First-principles data

compound, space group, system, method, remark, result
monoclinic hafnium dioxide, -, "pair made of substitutional titanium on the hafnium site and substitutional yttrium on the hafnium site, charge 0, spin 1/2, about C1 symmetry, nucleus: Y with 7 O at 2.15 to 2.46 Å, part of the defect, 4.54 Å from the atom with the most spin", DFT-HSE06, "a lower, rearranged state exists; the isotropic part lacks core polarization", principal ⁸⁹Y hyperfine value (smallest in size) -4.97 MHz; principal ⁸⁹Y hyperfine value (middle in size) -5.00 MHz; principal ⁸⁹Y hyperfine value (largest in size) -9.46 MHz
gaseous Mg(OH)(OtBu), -, name: (tert-butoxo)(hydroxo)magnesium, G0W0@ωB97X-D3(BJ)//ωB97X-D3(BJ), not checked against measurements, "binding energy of occupied level 14 (counted from the highest, with levels of like energy grouped) 29.4 eV"
Ni2Al3, P-3m1, "lanthanum diffusing by the vacancy mechanism, replacing aluminum, with an aluminum-site vacancy as its partner", PBEsol on r2SCAN geometries, the same calculation in r2SCAN missed its lab check, activation energy of diffusion at a fixed vacancy concentration -0.28 eV
GaAs (F-43m) with Y on 1.56% of the Ga sites (3.4×10²⁰ cm⁻³), -, "periodic array of neutral dopants, at the undoped r2SCAN lattice, no spin-orbit coupling", TASK on r2SCAN geometries, not checked against measurements, mean energy of the Y d level in the conduction band (above the valence band edge) 2.79 eV; bottom of the Y d level in the conduction band (above the valence band edge) 2.73 eV; top of the Y d level in the conduction band (above the valence band edge) 2.86 eV; filling of the Y d level in the conduction band 0.0 %; share on Y of the Y d level in the conduction band 31 %
amorphous In-Ga-Zn oxide (In:Ga:Zn = 2:1:3), -, nearest metal to an H on metal at an O vacancy holding one H (charge -1; with two electrons trapped on metals), r2SCAN ΔSCF, not checked against measurements; a learned potential made the glass; most sites may ionize in a larger cell; some sites aren't minima in HSE06; some sites include a lasting rearrangement of the glass; most sites are probably less stable than at charge +1, scatter (1σ) of the core-level Ga 2p binding-energy shift (over 4 sites where that is Ga) 0.20 eV; scatter (1σ) of the core-level In 3d binding-energy shift (over 8 sites where that is In) 0.39 eV; scatter (1σ) of the core-level Zn 2p binding-energy shift (over 11 sites where that is Zn) 0.25 eV
"bare GaAs(110) following chlorine adsorption, 13.3 × 10¹⁴ cm⁻² Cl added", -, "reaction HCl(g) → Cl(surface) + 1/2 H2(g), periodic surface cell, 1.35 nm² in area", RPBE//r2SCAN+rVV10, "r2SCAN+rVV10 missed its lab check on metals; a rebuilt layer, which a real surface needn't reach", mean reaction energy (from zero up to this coverage) -0.35 eV
Pca2_1 Hf0.5Zr0.5O2 (100) slab in vacuum (6 cation layers), -, "c as polar axis, alternating Hf and Zr planes, 1×2 cell, no passivation, 1 Ba for Hf with 1 O vacancy per cell of 51 Å², dopants in the sub-surface cation layer at the face lower in vacuum level before doping", LDA on r2SCAN+rVV10 geometries, not checked against measurements; includes a lasting rearrangement of the host, solution energy (taking up rock-salt BaO and giving off monoclinic HfO2) 0.326 eV per Ba; change on doping in the vacuum-level step (face with the higher vacuum level before doping minus face with the lower vacuum level before doping) 0.33 eV
N_O near the a-HfO2/a-InGaZn4O7 interface, -, "4.0 Å from interface 2 in a-InGaZn4O7, coordinated by 1 Ga and 2 Zn", DFT-r2SCAN, one site in one model; includes a wider rearrangement of the stack; not converged with the cell's size; the same calculation in HSE06 missed its lab check, effective correlation energy U (charge +3) -0.41 eV
gaseous SF5, -, name: sulfur pentafluoride, G0W0@ωB97X-D3(BJ)//ωB97X-D3(BJ), not checked against measurements, "binding energy of occupied level 13 (counted from the highest, with levels of like energy grouped) 39.1 eV"
PtO(cod) adsorbed on Pt(111), -, "cod: 1,5-cyclooctadiene", RPBE//rev-vdW-DF2, the same calculation in rev-vdW-DF2 missed its lab check, "formation energy (against Pt(s), CH4(g), H2O(g) and H2(g)) 10.26 eV"
Si–Si bond-breaking reaction between water and SiF3-Si(GeH3)3 (a cluster representing SiGe) under aqueous conditions, -, "neat H₂O, associative path, 3 added explicit H₂O", ωB97M-V/SMD//B3LYP-D4, this method missed its lab check; the change with temperature is unreliable, "Gibbs energy barrier at 80 °C (largest rise from the reactants or any minimum reached first) 88.0 kJ/mol; log10 of the Eyring rate per bond in s⁻¹ (80 °C, in pure water) -0.2; Gibbs energy barrier at 160 °C (largest rise from the reactants or any minimum reached first) 102.7 kJ/mol; log10 of the Eyring rate per bond in s⁻¹ (160 °C, in pure water) 0.6"
outward diffusion of N at the Ru(10-11) surface, -, "the most weakly bound atom of an adsorbed layer of 10.6 N atoms/nm² (7 per cell), with the others left on the surface, from its most stable site up to 2.15 Å deep to that on the surface", r2SCAN+rVV10 on rescaled rev-vdW-DF2 geometries, not checked against measurements; the highest saddle may be that of a move along the surface, overall barrier (without zero-point energy) 1.28 eV
pristine rutile SnO2(110), -, "top Sn atom (originally bonded to 5 O) carrying 1 dmae (the surface has 1 H on its O atoms; dmae = 2-dimethylaminoethoxide), periodic surface cell, 1.29 nm² in area", r2SCAN+rVV10, a state may be metastable; sensitive to the slab's thickness, Bader charge of the Sn atom 2.52 e; total Bader charge of the ligands -0.48 e; outward displacement of the Sn atom 0.23 Å; length of the Sn atom's shortest bond to the surface 2.04 Å; number of the Sn atom's remaining bonds to the surface 5
the reaction MoH2Cp2* + H* → MoH2(Cp)* + CpH* on Mo/Si-terminated tetragonal MoSi2(110), -, -, optB88-vdW//rev-vdW-DF2, "the same calculation in rev-vdW-DF2 missed its lab check; only an estimate, as no saddle converged", activation barrier from the separately adsorbed reactants 0.93 eV
C, Fd-3m, "As on C's site next to O on C's site, charge +1, Cs symmetry, atom: the defect's O, with 2 C and 1 As as neighbours", HSE06 at r2SCAN's lattice, -, "single-atom (Einstein) wavenumber (stiffest axis, with all other atoms held) 885 cm-1"
bare β-Ga2O3(010), -, "Cl atom (in ClMoO2; bonded to Mo, and to Ga of the surface) of reacted MoO2Cl2 (split into ClMoO2 (on Ga and O) and Cl (on Ga)), coverage 0.73 per nm²", PBEsol ΔSCF on r2SCAN+rVV10 geometries, "its lab check passed, but had no case like this; the surface is metastable, as it has a lower form; other products may be lower", "core-level Cl 2p3/2 binding energy (from the vacuum level of the adsorbate-free surface, calibrated to one measured line) 205.00 eV"
amorphous GaF3, -, "reaction Ga* + 3 F* + NH3(g) → Ga vacancy + GaF3(NH3)(g) at a top Ga atom (originally bonded to 5 F), periodic surface cell, 1.39 nm² in area", ωB97M-V//r2SCAN+rVV10, not checked against measurements; one site of one small amorphous model, overall reaction energy per atom removed 1.32 eV
amorphous InGaZnO4, -, "O atom (bonded to 2 In and 2 Ga; 2.78 Å from the defect) at an O vacancy (charge +2; the missing O was bonded to 2 In and 2 Ga; nearest metals In at 2.2 Å, Ga at 2.3 Å, Ga at 2.4 Å, In at 2.7 Å and Ga at 3.3 Å)", DFT-r2SCAN, such values missed their lab check; a learned potential made the glass, quadrupole coupling C_Q of ¹⁷O -3.33 MHz; field-gradient asymmetry η 0.64
PH3* → PH2* + H* on Cu(111), -, -, rev-vdW-DF2, this method missed its lab check, activation barrier from the adsorbed reactant 0.61 eV; energy of the transition state relative to the gas-phase reactant -0.17 eV
short-circuited Mo(110)/ZrO2(001)/Mo(110) capacitor with a polar Pca2_1 film, -, "8 cation planes thick, bcc Mo strained to fit the film, abrupt single-domain model, polarization counted from cubic fluorite, with 1/2 F added for each outermost cation at its top interface, polarized toward the top interface, planes counted from the interface that the polarization points away from", r2SCAN+rVV10, not checked against measurements, mean cation Bader charge in cation plane 1 2.45 e; mean cation Bader charge in cation plane 2 2.68 e; mean cation Bader charge in cation plane 3 2.68 e; mean cation Bader charge in cation plane 4 2.68 e; mean cation Bader charge in cation plane 5 2.68 e; mean cation Bader charge in cation plane 6 2.68 e
pristine (0001) facet of hexagonal-phase La2O3, -, "Cl atom (bonded to 3 La of the surface) of reacted Si2Cl6 (split into Cl4Si2 (on La and O) and 2 × Cl (on La)), surface concentration Γ = 0.83 nm⁻²", r2SCAN on r2SCAN+rVV10 geometries, other products may be lower, Bader charge of Cl (ground state) -0.78 e
the reaction cyclo[C(CH2O)CHCHCHCH]* → cyclo[C(CHO)CHCHCHCH]* + H* on Rh(100), -, -, harmonic transition-state theory on r2SCAN+rVV10//rev-vdW-DF2, the same calculation in rev-vdW-DF2 missed its lab check on barriers, "log10 of the forward rate constant in s⁻¹ (200 °C) 6.7; log10 of the forward rate constant in s⁻¹ (300 °C) 7.9; log10 of the forward rate constant in s⁻¹ (400 °C) 8.8; log10 of the backward rate constant in s⁻¹ (300 °C, per site at unit coverages) 3.6"
bare Ta(110), -, "reaction WCl4* → WCl3* + Cl* (further dissociation; following WCl5 → WCl4* + Cl*; the grafted W is bonded to four Ta of the surface), 1.23 nm² cell", r2SCAN+rVV10, the starting surface has a lower form, Bader charge of the reacting W atom at the transition state 0.32 e; Bader charge of the reacting Cl atom at the transition state -0.71 e
antipolar orthorhombic (Pbca) HfO2 with Y on 6.25% of the cation sites and compensating vacancies on 1.56% of the O sites, -, "clamped to the polar phase's (111) plane at +3% biaxial strain, in its own lowest orientation, one quasi-random Hf30Y2O63 cell", DFT (LDA), not checked against measurements, theoretical band gap (counting any defect levels) 4.0 eV
alpha-quartz SiO2, P3221, "Al on Si's site next to interstitial H, net spin 1 μB at charge +1 and 0 μB at charge 0", DFT-r2SCAN, "one charge would lose its carrier to a band; depends on the cell's size; from an extrapolated curve; such barriers missed their lab check, and real ones can be far lower", Marcus capture barrier (hole capture at charge 0) 0.21 eV
bare InAs(110) surface with no adsorbates, -, "band of the symmetric Mo-O stretch of O bonded to In and Mo (one mode per cell) at the reacting site after the step MoO2Cl2 → MoO2Cl* + Cl*, computational cell 1.6 nm² in area", r2SCAN+rVV10, the product may have lower forms, mean length of the stretching bonds 1.721 Å; Cartesian force constant between the bond's two atoms (along the bond) 39.2 eV/Å²
single Ti-for-W substitution in a freestanding 2H-WSe2 monolayer strained in plane to ε_xx = ε_yy = +2%, -, -, dielectric-dependent range-separated hybrid r2SCAN, such values missed their lab check, transition level above valence band (-1/-2) 1.93 eV; transition level below conduction band (-1/-2) 0.36 eV; transition level relative to the vacuum level (-1/-2) -3.92 eV
"In-Ga-Zn oxide (amorphous, 2:3:1 metal atomic ratio)", -, "O atom (bonded to 3 In and 1 Zn; 3.96 Å from the defect) at an O vacancy (charge +2; the missing O was bonded to 3 In and 1 Ga; nearest metals In at 2.4 Å, In at 2.4 Å, In at 2.5 Å, Ga at 2.6 Å and Ga at 2.6 Å)", HSE06 on r2SCAN geometries, such values missed their lab check; a learned potential made the glass; includes a lasting rearrangement of the glass, quadrupole coupling C_Q of ¹⁷O -1.61 MHz
bare (100)-oriented TiC surface, -, "ordered monolayer of the thiol C10H5F17S (R-SH → RS* + ½ H2, R = 1H,1H,2H,2H-perfluorodecyl), grafting density 2.68 molecules/nm², 1 per simulation cell", optB88-vdW on rev-vdW-DF2 geometries, not checked against measurements, "reaction energy per molecule (from the uncoated surface and the gas, negative if favourable) -2.03 eV"
vacant O site in amorphous Ga–Zn oxide (Ga:Zn = 1:2), -, averaged over sites, HSE06 + transition-state theory with r2SCAN prefactors, a learned potential made the glass; not checked against measurements, "log10 of the lowest-barrier hop's rate per second (charge +2, the vacancy moves, at 100 °C) 2.6; log10 of the lowest-barrier hop's rate per second (charge +2, the vacancy moves, at 250 °C) 5.5; log10 of the lowest-barrier hop's rate per second (charge +2, the vacancy moves, at 400 °C) 7.2"
F⁻ attack on a WO2(OH)-OWO2OH cluster representing WO3 with W–O bond rupture in aqueous medium, -, "microsolvated by 3 extra waters, 1 mol/L etchant, metal binds the entering ligand first", ωB97M-V/SMD//B3LYP-D4, "this method missed its lab check; includes the metal's uptake of water; the metal may hold too few waters; forms with a further bridge, which can be much lower, were left out", "Gibbs energy of the reactant complex relative to the separated reactants (25 °C) -46.4 kJ/mol; Gibbs energy of the first transition state relative to the separated reactants (W-F forms, 25 °C) -37.4 kJ/mol; Gibbs energy of the intermediate relative to the separated reactants (with the bond whole and a new group other than water on the metal, 25 °C) -75.3 kJ/mol; Gibbs energy of the product complex relative to the separated reactants (25 °C) -49.2 kJ/mol"
wurtzite gallium mononitride, P6_3mc, "iridium interstitial, charge 0, spin 1/2, about Cs symmetry, nucleus: N with 4 Ga at 1.91 to 2.06 Å and 1 Ir at 2.44 Å, 2.44 Å from the atom with the most spin", DFT-HSE06, -, isotropic ¹⁴N hyperfine coupling a 1.49 MHz; axial ¹⁴N hyperfine coupling b (A∥ = a + 2b) 2.82 MHz; quadrupole coupling eQVzz/h of ¹⁴N -0.69 MHz; field-gradient asymmetry η 0.11; net spin on the atom (in its Voronoi cell) 0.050 electrons; net s spin on the atom (in its PAW sphere) 0.001 electrons